rev-vdW-DF2 predicts that the band of the antisymmetric Si-O stretch of O bonded to C and Si (mixed with the O-C stretch of CH3 bonded to O; one mode per cell) at the reacting site after the step Si-H* + SiPh(OMe)3 → Si-SiPh(OMe)2* + MeOH on H-saturated Si(100)-2×1 (two H per dimer, one on each Si) (cell covering 1.2 square nanometres) (remark: the product may have lower forms) has a mean length of the stretching bonds of 1.658 Å.
rev-vdW-DF2 gives the band of the antisymmetric N-C stretch of CH3 bonded to N (mixed with the rock of CH3 bonded to C; 2 modes per cell) at the reacting site after the step O-H* + Mo(NtBu)2(NMe2)2 → O-Mo(NtBu)2(NMe2)* + HNMe2 on OH-terminated α-cristobalite SiO2(101) with 4.9 single Si-OH groups per nm² (cell covering 1.6 square nanometres) (remark: the product may have lower forms) a mean length of the stretching bonds of 1.458 Å.
PBEsol predicts that the band of the symmetric N-C stretch of CH3 bonded to N (2 modes per cell) at the reacting site before the step N-Hf(NH2)(NMe2)2* + NH3 → N-Hf(NH2)2(NMe2)* + HNMe2 (earlier: Hf(NMe2)4 binds at N-H and loses NMe2 as HNMe2, then NH3 replaces the grafted group's NMe2 with NH2, releasing HNMe2) on β-Si3N4(0001) (NH2: 6.0 nm⁻², NH: 6.0 nm⁻²) (cell covering 1.5 square nanometres) has a mean length of the stretching bonds of 1.442 Å.
rev-vdW-DF2 gives the band of the O-H stretch of OH bonded to two Al (the lower in wavenumber of 2 such; one mode per cell) on amorphous Al2O3 with a surface OH density of 7.2 nm⁻² (cell covering 1.1 square nanometres) (remark: one small patch, and a learned potential made the glass) a mean length of the stretching bonds of 0.978 Å.
rev-vdW-DF2 predicts that the band of the O-H stretch of OH bonded to Ga and Si (one mode per cell) at the reacting site after the step O-SiH2(NHtBu)* + H2O → O-SiH2(OH)* + tBuNH2 (earlier: SiH2(NHtBu)2 binds at O-H and loses NHtBu as tBuNH2) on amorphous InGaZnO4 with 6.9 OH per nm² (1.2 nm² cell) (remark: one small patch, and a learned potential made the glass; the product may have lower forms) has a mean length of the stretching bonds of 0.979 Å.
rev-vdW-DF2 gives the band of the Hf-F stretch of F bonded to Hf and Mo (the higher in wavenumber of 2 such; 2 modes per cell) at the reacting site before the step O-MoF5* + H2O → O-MoF4(OH)* + HF (earlier: MoF6 binds at O-H and loses F as HF) on hydroxylated m-HfO2(-111) surface (OH coverage: 2.3 nm⁻² terminal, 2.3 nm⁻² bridging) (cell covering 1.3 square nanometres) (remark: other bonds also changed, which the equation doesn't show) a mean length of the stretching bonds of 2.092 Å.